Q: What does PBEsol ΔSCF on r2SCAN+rVV10 geometries give for a C atom (in C2F3O2; bonded to 2 O and C) of the adsorbed product of the step OH* + CF3COOH → O2CCF3* + H2O on hydroxylated monoclinic ZrO2(-111), with 4.5 bridging OH per nm² (coverage 0.75 per nm²) (remark: not checked against measurements; the product may have lower forms; less sure, as electrons probably drifted into a level that the hole pulls down)?
A: The C 1s BE shift (reference: C attached to C and 2 O in CF3COOH vapor) is -2.69 eV.

Task: estimate the transition-state theory on r2SCAN+rVV10 result for the reaction [C2H5O]* + Hf(NMe2)4 → NMe2* + [C2H5O]Hf(NMe2)3 (Hf(NMe2)4 = tetrakis(dimethylamido)hafnium) at a full inhibitor layer of ethanol (bound by EtOH → C2H5O* + ½ H2; 5.7 per nm²), less one molecule per cell, on pristine Ru(0001) (1.57 nm² cell, gas at 10 Pa) (remark: not checked against measurements; from a constrained structure, not a true saddle; the top may be a constrained point on the way into the layer; with estimated vibrations).
Answer: log10(ν / s⁻¹) of the reaction out of the adsorbed state at 250 °C 8.6 and base-10 logarithm of the unimolecular rate constant from the adsorbed state in s⁻¹ at 250 °C -2.3

Task: estimate the r2SCAN+rVV10 result for one strontium atom on an unsupported, defect-free monolayer of GaS (where it lands).
Answer: Bader effective charge of Sr, positive for electron loss 1.57 e, Hirshfeld moment on Sr 0.00 μB, M_tot 0 μB and distance of closest approach between Sr and S atoms 2.71 Å

Task: estimate the ωB97X-D3(BJ) result for gaseous AlMe(OH)⁻ (singlet, anion of: hydroxo(methyl)aluminium).
Answer: Al–C distance 2.037 Å, Al–O distance 1.793 Å and ∠C–Al–O 99 degrees

Q: What does r2SCAN+rVV10 give for the etch step (*Ge)2(*GeH)GeH + CF3(g) → (*Ge)2(*GeH)Ge• + CHF3(g) (CF3• taking H) on H-Ge(100) surface (2×1, 1 H on each dimer atom) (1.28 nm² cell) (remark: its k-points omit Γ, so the gap may be too wide)?
A: The slab HOMO energy vs. vacuum before the reaction step is -4.92 eV, the position of the slab's lowest empty level prior to reaction, with the vacuum level set to zero is -3.54 eV, the top of the slab's occupied states relative to vacuum at the end of the step, with any evolved gas removed is -4.94 eV and the lowest unoccupied energy level of the slab relative to vacuum after the reaction step and removal of any gaseous product is -4.18 eV.

Task: estimate the HSE06 ΔSCF on r2SCAN geometries result for an O atom (neighbours Zn at 1.90 Å (which has 4 O), Zn at 1.97 Å (4 O), Zn at 2.00 Å (4 O), Zn at 2.09 Å (5 O); 3.06 Å from the defect) at an O vacancy holding one H (charge -1; as H on metal; the missing O was bonded to 2 Ga and 2 Zn; nearest metals Ga at 1.3 Å, Zn at 1.8 Å, Zn at 2.0 Å, Zn at 3.1 Å and Ga at 3.6 Å) in non-crystalline In–Ga–Zn oxide with [In]:[Ga]:[Zn] = 1:3:6 (remark: not checked against measurements; a learned potential made the glass; metals trap two of the electrons, and in HSE06 such forms are almost never as stable as charge +1; includes a lasting rearrangement of the glass; without the cell's charged background, about 0.2 eV higher per unit of positive charge).
Answer: core-electron binding energy shift ΔCEBE of O 1s from the O mean in the defect-free film -0.22 eV

Q: What does r2SCAN on HSE06 geometries give for the C_{N}–H_{i} complex in Al1 N1 (charge -1, spin 1/2, about Cs symmetry, nucleus: H with 1 C at 1.76 Å and 1 Al at 1.80 Å, part of the defect and with the most spin) (remark: this charge is never the stable one)?
A: The ¹H Fermi contact coupling is 721 MHz, the T(¹H) (A∥ = A_iso + 2T) is 6.50 MHz and the integrated spin magnetization in the atom's Voronoi volume is 0.389 electrons.

Task: estimate the RPBE//rev-vdW-DF2 result for cyclo[C(CH3)CH2CH2CHCHCH]* on Mo(110) (remark: the same calculation in rev-vdW-DF2 missed its lab check on binding energies).
Answer: harmonic ΔG_ads at 200 °C, 10 Pa 0.61 eV, harmonic ΔG_ads at 300 °C, 10 Pa 0.91 eV and harmonic ΔG_ads at 400 °C, 10 Pa 1.21 eV

Task: estimate the HSE06 on r2SCAN+rVV10 geometries result for an O-site vacancy at the (010)-plane 180° domain wall in Pca2₁ orthorhombic HfO2 (with the tetragonal pattern kept and the polar layers in register, charge +2, defect at (0.25, 0.75, 0.25) of the non-polar parent's cell, 3-fold O site, one defect per 53 Å² of wall, wall moving with oxygen staying in its cation tetrahedron) (remark: not checked against measurements; the wall slides freely from some places; uncorrected for its images' field, which can attract the wall).
Answer: largest overall uphill energy for the domain wall to get past the defect, easier of the two directions 0.770 eV and Ea for domain-wall motion past the defect (overall, hard direction) 0.789 eV

Task: estimate the rev-vdW-DF2 result for an adlayer of MeCp on Si-terminated HfSi(210) (axes b < c < a) (1.07 nm² cell) (remark: not checked against measurements).
Answer: integral formation energy per adsorbate at 0.9 nm⁻², CH4(g)/H2(g) references 4.84 eV, integral formation energy per adsorbate at 1.9 nm⁻², CH4(g)/H2(g) references 4.88 eV, integral formation energy per adsorbate at 2.8 nm⁻², CH4(g)/H2(g) references 5.15 eV and integral formation energy per adsorbate at 3.7 nm⁻², CH4(g)/H2(g) references 5.54 eV

Q: What does ωB97X-D3(BJ) give for gaseous Bi(NH2)2⁺ (singlet, cation of: diamidobismuth)?
A: The Bi–N interatomic distance (central atom to ligand) is 2.018 Å and the angle between two Bi–N bonds is 95 degrees.

Q: What does scalar-relativistic MP2 give for the Mn + Re system (two neutral atoms in free space) (lowest electronic state found, relative to the separate atoms) (remark: not checked against measurements; lacks spin-orbit coupling, which matters here; less sure, as one determinant describes the pair poorly)?
A: The pair interaction energy at an interatomic distance of 1.6 Å is 6.379 eV, the pair interaction energy at an interatomic distance of 2 Å is 2.440 eV and the pair interaction energy at an interatomic distance of 2.2 Å is 1.324 eV.

Q: What does transition-state theory on HSE06-D3(BJ)//r2SCAN+rVV10 give for the reaction O-H* + SiH2(NHtBu)2 → O-SiH2(NHtBu)* + tBuNH2 (first ligand exchange) on hydroxylated (101) surface of α-cristobalite SiO2, 4.9 OH nm⁻², all single silanols (1.63 nm² cell) (remark: r2SCAN+rVV10 missed its lab check on barriers)?
A: The log₁₀ of the first-order rate constant for reaction from the adsorbed state, in s⁻¹, at 100 °C is 6.9, the log₁₀ of the first-order rate constant for reaction from the adsorbed state, in s⁻¹, at 200 °C is 8.1, the log₁₀ of the first-order rate constant for reaction from the adsorbed state, in s⁻¹, at 300 °C is 8.8 and the log₁₀ of the first-order rate constant for reaction from the adsorbed state, in s⁻¹, at 400 °C is 9.3.

Q: What does LAK on r2SCAN geometries give for an O atom (bonded to 4 Zn; 3.50 Å from the defect) at an O vacancy holding two H (charge +2; as one H on metal and a hydroxyl; the missing O was bonded to 1 In and 3 Zn; nearest metals Zn at 1.9 Å, Zn at 2.0 Å, Zn at 2.4 Å, In at 2.6 Å and Ga at 3.1 Å) in amorphous In-Ga-Zn oxide (In:Ga:Zn = 1:1:4) (remark: such values missed their lab check; a learned potential made the glass)?
A: The ¹⁷O quadrupole coupling constant (C_Q) is -3.55 MHz.

Task: estimate the RPBE on r2SCAN+rVV10 geometries result for the W/o-HfO2/W stack in short circuit ((001)-oriented Pca2_1 film, (110)-oriented metal) (6 cation planes thick, bcc W strained to fit the film, abrupt single-domain model, polarization counted from cubic fluorite) (remark: not checked against measurements; the film is so thin that its interfaces distort its middle).
Answer: electric field in the film perpendicular to the interfaces (positive in the polarisation direction) 2.0 MV/cm

Q: What does r2SCAN+rVV10 give for the reaction Si-N + NH3 → Si-NH2 + H-N of one molecule with one Si-N bond in hydrogenated amorphous silicon carbonitride (SiCN:H) with 39% H (modelled as Si36N22C28H54) (at one 1.72 Å bond picked as typical, with the attacked Si bonded to 2 N and 2 C, and the leaving N to 3 Si at angles of 113° and 121° to the bond) (remark: the glass is a bond-switching model; the attacked bond doesn't fully break; a higher saddle may lie on the way)?
A: The ZPE correction to the barrier measured from the separated reactants (free gas and empty glass) is -0.02 eV.